Compound; Symmetry; Case; Functional; Remark; Result
La7Ni16; I-42m; r2SCAN structure; r²SCAN + Boltzmann transport with a constant relaxation time; this method missed its lab check on Hall coefficients for a constant mean free path; "low-field ordinary Hall constant at 295 K for a field applied along the a direction (positive if hole-like) 8.54 ×10⁻¹⁰ m³/C; low-field ordinary Hall coeff. (295 K, B ∥ c, n-type negative) 1.86 ×10⁻¹⁰ m³/C; orientationally averaged weak-field ordinary Hall coefficient at 295 K 6.32 ×10⁻¹⁰ m³/C"
BaPt; P63/mmc, hexagonal; DFT-r2SCAN optimised crystal structure; PBEsol + Boltzmann transport with a constant relaxation time; "the same calculation in r2SCAN missed its lab check on Hall coefficients for a constant mean free path; a component's sign depends on the scattering that is assumed"; "low-field ordinary Hall constant at 295 K for a field applied along the a direction (positive if hole-like) 26.7 ×10⁻¹⁰ m³/C; low-field ordinary Hall coeff. (295 K, B ∥ c, n-type negative) 8.25 ×10⁻¹⁰ m³/C; orientationally averaged weak-field ordinary Hall coefficient at 295 K 20.6 ×10⁻¹⁰ m³/C"
Lu6Ni2Ga; Immm, orthorhombic; r²SCAN geometry, a < b < c setting; LAK + Boltzmann transport with a constant relaxation time; "the same calculation in r2SCAN missed its lab check on Hall coefficients for a constant mean free path; a component's sign depends on the scattering that is assumed"; "low-field ordinary Hall constant at 295 K for a field applied along the a direction (positive if hole-like) -0.826 ×10⁻¹⁰ m³/C; initial slope dρ_H/dB of the ordinary Hall resistivity for B ∥ b at 295 K (negative if electron-like) 12.5 ×10⁻¹⁰ m³/C; low-field ordinary Hall coeff. (295 K, B ∥ c, n-type negative) 7.70 ×10⁻¹⁰ m³/C; orientationally averaged weak-field ordinary Hall coefficient at 295 K 6.45 ×10⁻¹⁰ m³/C"
NiPdAs; P-62m, hexagonal; DFT-r2SCAN optimised crystal structure; r²SCAN + spin-orbit coupling + Boltzmann transport with a constant mean free path; the same calculation in r2SCAN missed its lab check; "low-field ordinary Hall constant at 295 K for a field applied along the a direction (positive if hole-like) 0.825 ×10⁻¹⁰ m³/C; low-field ordinary Hall coeff. (295 K, B ∥ c, n-type negative) -0.373 ×10⁻¹⁰ m³/C; orientationally averaged weak-field ordinary Hall coefficient at 295 K 0.426 ×10⁻¹⁰ m³/C"
W2NiP3; C2/m, monoclinic; r²SCAN geometry, b < c < a setting; r²SCAN + spin-orbit coupling + Boltzmann transport with a constant relaxation time; the same calculation in r2SCAN missed its lab check on Hall coefficients for a constant mean free path; orientationally averaged weak-field ordinary Hall coefficient at 295 K -1.37 ×10⁻¹⁰ m³/C
NaTl-type LiCd; Fd-3m, cubic; -; RPBE + Boltzmann transport with electron-phonon scattering; the same calculation in r2SCAN missed its lab check on Hall coefficients for a constant mean free path; "ordinary RH at 295 K (low-field limit, negative if electron-like) 1.54 ×10⁻¹⁰ m³/C; μ_Hall (T = 295 K, e-ph scattering only) 14 cm² V⁻¹ s⁻¹"
YBi2Cu2O4Se2; I4/mmm; r2SCAN structure; HSE06 + Boltzmann transport with a constant relaxation time; "the same calculation in r2SCAN missed its lab check on Hall coefficients for a constant mean free path; so anisotropic that a polycrystal's value can lie far from the mean; numerically unsure, as it hardly conducts in one direction"; "low-field ordinary Hall constant at 295 K for a field applied along the a direction (positive if hole-like) -4.71 ×10⁻¹⁰ m³/C; low-field ordinary Hall coeff. (295 K, B ∥ c, n-type negative) 8.84 ×10⁻¹⁰ m³/C; orientationally averaged weak-field ordinary Hall coefficient at 295 K -0.194 ×10⁻¹⁰ m³/C"
HfB12; Fm-3m, cubic; DFT-r2SCAN optimised crystal structure; r²SCAN + Boltzmann transport with a constant mean free path; this method missed its lab check; ordinary RH at 295 K (low-field limit, negative if electron-like) -2.28 ×10⁻¹⁰ m³/C